LDA gives a two-dimensional structure of 4H-AgI (1L nanosheet) a computed smallest valence-to-conduction band gap at the same k-point of 1.891 eV. Experiment gives bulk AgI (wurtzite, P63mc) a band gap of 2.8 eV (300 K).